Simulation summary

solid hydrogen peroxide (HO) (at 8 GPa) was studied in vdW-DF-cx (remark: without LO-TO splitting), where its highest zone-center phonon frequency equals 2662 cm⁻¹. Ta2VMo (No. 225) was studied in MACE-MPA-0 (machine-learned potential) (remark: without LO-TO splitting), where its highest zone-center phonon frequency equals 203 cm⁻¹. K3ClBr2 (No. 164) was studied in DFT-r2SCAN (remark: without LO-TO splitting), where its highest zone-center phonon frequency equals 168 cm⁻¹. Mo2STe3 (No. 164) ((0001) plane strained biaxially by -3%) was studied in BEEF-vdW (remark: without LO-TO splitting), where its highest zone-center phonon frequency equals 401 cm⁻¹. Within HSE12s, Ga3AlAsSb3 (No. 156) (remark: without LO-TO splitting) is found to have a highest zone-center phonon frequency of 337 cm⁻¹. In2Ga3P2As3 (No. 44) (+2% (001) biaxial strain, out-of-plane dimension fixed) was studied in DFT-PBEsol (remark: without LO-TO splitting), where its highest zone-center phonon frequency equals 324 cm⁻¹. Within DFT-r2SCAN, Ga2AlNSb2 (No. 44) (remark: without LO-TO splitting) is found to have a highest zone-center phonon frequency of 541 cm⁻¹. Within PET-OMat-S (machine-learned potential), PtSn (No. 194) (fixed TiSn cell) (remark: without LO-TO splitting) is found to have a highest zone-center phonon frequency of 147 cm⁻¹. Ti3Pt3Ge2Sn (I-4m2) was studied in DFT-r2SCAN (remark: without LO-TO splitting), where its highest zone-center phonon frequency equals 287 cm⁻¹. BaSrAg2Zn2 (No. 164) was studied in DFT-HSE06 (remark: without LO-TO splitting), where its highest zone-center phonon frequency equals 127 cm⁻¹. TaCuGaAl (No. 47) was studied in DFT-HSE06 (remark: without LO-TO splitting), where its highest zone-center phonon frequency equals 351 cm⁻¹. Ni4LiSb (No. 12) was studied in DFT-HSE06 (remark: without LO-TO splitting), where its highest zone-center phonon frequency equals 478 cm⁻¹. KCoO2 (P4/nmm) was studied in DFT-HSE06 (remark: not the ground state; without LO-TO splitting), where its highest zone-center phonon frequency equals 811 cm⁻¹. Hf2ZrGa3 (No. 65) was studied in DFT-HSE06 (remark: without LO-TO splitting), where its highest zone-center phonon frequency equals 220 cm⁻¹. AuSnSb (No. 156) (at 3 GPa) was studied in DFT-PBEsol (remark: without LO-TO splitting), where its highest zone-center phonon frequency equals 136 cm⁻¹. Within DFT-PBEsol, VWIrCu (Pmmm) (remark: without LO-TO splitting) is found to have a highest zone-center phonon frequency of 278 cm⁻¹. GeAs4STe6 (P-3m1) was studied in DFT (LDA) (remark: without LO-TO splitting), where its highest zone-center phonon frequency equals 238 cm⁻¹. PbSc2RuO6 (No. 146) was studied in DFT-PBEsol (remark: without LO-TO splitting), where its highest zone-center phonon frequency equals 618 cm⁻¹. Mg2GeSiP4 (I-4) (on the lattice of Mg2SnSiP4) was studied in DFT-r2SCAN (remark: without LO-TO splitting), where its highest zone-center phonon frequency equals 428 cm⁻¹. Mg2Zn2S3Te (P3m1) (at 2 GPa) was studied in DFT-PBEsol (remark: without LO-TO splitting), where its highest zone-center phonon frequency equals 404 cm⁻¹. Within HSE12, Pb4Si3C (No. 156) (remark: without LO-TO splitting) is found to have a highest zone-center phonon frequency of 505 cm⁻¹. Sb3AlNAs3 (No. 8) ((001) plane strained biaxially by +3%) was studied in DFT-r2SCAN (remark: doubtful: it relaxed to a cell whose proportions differ from the given one's by over 8%; without LO-TO splitting), where its highest zone-center phonon frequency equals 697 cm⁻¹. Within DFT-PBEsol, InGa6P7 (No. 160) (at 4 GPa) (remark: without LO-TO splitting) is found to have a highest zone-center phonon frequency of 406 cm⁻¹. KPSSe2 (No. 71) was studied in DFT-r2SCAN (remark: without LO-TO splitting), where its highest zone-center phonon frequency equals 520 cm⁻¹.